Calculated properties

## amorphous InGaZnO₄ with a low mass density of 4.75 g cm⁻³, O atom (bonded to 2 In, 1 Ga and 1 Zn; 3.38 Å from the defect) at interstitial H (charge +1; as a hydroxyl; nearest metals In at 2.6 Å, In at 2.6 Å, In at 3.0 Å, Ga at 3.0 Å and Zn at 3.3 Å)
HSE06 on r2SCAN geometries results
remark: such values missed their lab check; a learned potential made the glass
quadrupole coupling C_Q of ¹⁷O: 3.56 MHz